First-principles data

H solute at an asymmetric (10 -6 -4 1)/(8 -6 -2 -9) boundary (θ = 70°) in HCP Ru, putative ground state, 1.99 solutes/nm²
functional: r2SCAN meta-GGA
remark: not checked against measurements
ΔE_seg averaged per solute atom, reference most stable site in bulk Ru (negative = bound): -0.41 eV